Computed values

PET-OMat-S (machine-learned potential) gives SnGe3O4 (R3) a volume of 16.1 Å³ per atom. SCAN+rVV10 predicts that Hf3Ru2Pd (P4/mmm) (remark: doubtful: it includes the strain energy of another functional's geometry) has an energy of formation of -0.84 eV per atom. r²SCAN gives D03 Fe3Ga ([001]–[110] shear strain: +4.5%) (remark: without LO-TO splitting) a top optical phonon of 312 cm⁻¹. HSE predicts that GaB2As2Sb (P3m1) (remark: without LO-TO splitting) has a top optical phonon of 674 cm⁻¹. r²SCAN predicts that ordered Mg0.5Hg0.5Se0.25Te0.75 (P3m1, No. 156) (at the lattice parameters of Cd2Hg2SeTe3) has a mean distance to the nearest neighbour of 2.777 Å and a mean distance from the Mg site to its 4 nearest neighbours of 2.812 Å. HSE predicts that Rb2KInI3Br (Pm) has a density of 3.532 g/cm³, a mean distance to the nearest neighbour of 3.469 Å, a lattice constant a of 8.795 Å, a lattice constant b of 5.047 Å, a lattice constant c of 8.822 Å and a β of the conventional cell of 109.5 °. vdW-DF3-opt2 gives ordered Mg0.2Cd0.8Te0.4Se0.6 (P1, No. 1) (remark: doubtful: it includes the strain energy of another functional's geometry) an energy of formation of -0.60 eV per atom. r²SCAN gives Mg2La2Pd (I4/mmm) (remark: without LO-TO splitting) a top optical phonon of 220 cm⁻¹. GGA-PBEsol gives Ba2MgAgAu4Zn4 (C2/m) a volume of 21.6 Å³ per atom. PBEsol+DMFT gives MgVI4 (R-3m, No. 166) a largest lasting moment of a d shell in the paramagnet of 3.024 μB and a largest instantaneous moment of a d shell of 3.115 μB. GGA-PBEsol gives MgCd2SSe2 (Cmc21, No. 36) an energy of formation of -0.83 eV per atom. SOGGA gives Sc2In2AlN5 (R-3m) (at 3 GPa) a volume of 11.0 Å³ per atom.